First-principles data

According to PET-OMAD-S (machine-learned potential), TaNb3Si2C6 (P3m1) has an elastic stiffness coefficient c44 of 42.22 GPa, a Voigt-Reuss-Hill Poisson ratio ν_VRH of 0.346, an aggregate compressional wave velocity V_P of 6.796 km/s, a transverse elastic wave velocity in the polycrystal of 3.295 km/s and a Debye temperature derived from elastic moduli of 471.6 K.

According to PET-MAD-S 1.6+D3(BJ) (machine-learned potential), In8Te2Se3S3 (P3m1) has an elastic stiffness coefficient c44 of 9.25 GPa.

According to PET-OMat-S+D3(BJ) (machine-learned potential), BaSrZr2O6 (P4/mmm) has an elastic stiffness coefficient c44 of 77.43 GPa.

According to DFT-LDA, Au3Ga (Pm-3m) has an elastic stiffness coefficient c44 of 26.48 GPa, a Voigt-Reuss-Hill Poisson ratio ν_VRH of 0.450, an aggregate compressional wave velocity V_P of 3.345 km/s, a transverse elastic wave velocity in the polycrystal of 1.008 km/s and a Debye temperature derived from elastic moduli of 134.2 K.

At the PET-OMat-S (machine-learned potential) level, MnFe6Pt (P4/mmm) shows an elastic stiffness coefficient c44 of 103.6 GPa.

At the rigid-ion Morse (force field) level, MgCoO2 (P3m1) (remark: not the ground state) shows an elastic stiffness coefficient c44 of 39.98 GPa.

At the PET-OMat-S (machine-learned potential) level, FePt4Ni3 (P4mm) shows an elastic stiffness coefficient c44 of 105.8 GPa, a Voigt-Reuss-Hill Poisson ratio ν_VRH of 0.276, an aggregate compressional wave velocity V_P of 4.140 km/s, a transverse elastic wave velocity in the polycrystal of 2.304 km/s and a Debye temperature derived from elastic moduli of 322.2 K.

According to RPBE+SOC, TiN (titanium nitride) (at the lattice parameters of ZrN) has an elastic stiffness coefficient c44 of 119.2 GPa, a Voigt-Reuss-Hill Poisson ratio ν_VRH of 0.152, an aggregate compressional wave velocity V_P of 6.459 km/s, a transverse elastic wave velocity in the polycrystal of 4.137 km/s and a Debye temperature derived from elastic moduli of 585.9 K. When unstrained TiN (B1, Fm-3m) is measured, the Debye temperature is 636 K (calorimetric, computed per mole of metal atoms, not per mole of all atoms, low-temperature specific heat). When unstrained TiN (cubic, Fm-3m) is measured, the Poisson's ratio is 0.19.

According to PET-OMat-S (machine-learned potential), Mg3CdZn2Te6 (P3m1) has an elastic stiffness coefficient c44 of 12.50 GPa, a Voigt-Reuss-Hill Poisson ratio ν_VRH of 0.326, an aggregate compressional wave velocity V_P of 3.518 km/s, a transverse elastic wave velocity in the polycrystal of 1.788 km/s and a Debye temperature derived from elastic moduli of 185.6 K.

At the MACE-MPA-0 (machine-learned potential) level, Li5ZrNAs2 (P4/mmm) shows an elastic stiffness coefficient c44 of 39.65 GPa, a Voigt-Reuss-Hill Poisson ratio ν_VRH of 0.238, an aggregate compressional wave velocity V_P of 5.801 km/s, a transverse elastic wave velocity in the polycrystal of 3.400 km/s and a Debye temperature derived from elastic moduli of 453.6 K.

At the optB88-vdW level, L12 Pt3Sn shows an elastic stiffness coefficient c44 of 70.18 GPa, a Voigt-Reuss-Hill Poisson ratio ν_VRH of 0.366, an aggregate compressional wave velocity V_P of 4.010 km/s, a transverse elastic wave velocity in the polycrystal of 1.842 km/s and a Debye temperature derived from elastic moduli of 240.4 K.

At the PET-OMat-S (machine-learned potential) level, InGa4P5 (R3m) shows an elastic stiffness coefficient c44 of 38.98 GPa, a Voigt-Reuss-Hill Poisson ratio ν_VRH of 0.246, a hardness (Vickers, empirical estimate) of 6.591 GPa, an aggregate compressional wave velocity V_P of 5.585 km/s, a transverse elastic wave velocity in the polycrystal of 3.243 km/s and a Debye temperature derived from elastic moduli of 382.6 K.

At the EAM (force field) level, Fe8CuNi3 (P-3m1) shows an elastic stiffness coefficient c44 of 35.87 GPa, a Voigt-Reuss-Hill Poisson ratio ν_VRH of 0.368, an aggregate compressional wave velocity V_P of 4.736 km/s, a transverse elastic wave velocity in the polycrystal of 2.167 km/s and a Debye temperature derived from elastic moduli of 321.9 K.

According to MACE-MPA-0 (machine-learned potential), Co6Zn2BN (P4/mmm) has an elastic stiffness coefficient c44 of 69.10 GPa.

According to PET-MAD-S 1.6 (machine-learned potential), In6GaSb2As5 (R3m) has an elastic stiffness coefficient c44 of 21.77 GPa, a Voigt-Reuss-Hill Poisson ratio ν_VRH of 0.298, a hardness (Vickers, empirical estimate) of 3.638 GPa, an aggregate compressional wave velocity V_P of 3.881 km/s, a transverse elastic wave velocity in the polycrystal of 2.083 km/s and a Debye temperature derived from elastic moduli of 224.3 K.

At the SevenNet-0 (machine-learned potential) level, ScInN2 (P4/mmm) shows an elastic stiffness coefficient c44 of 91.79 GPa.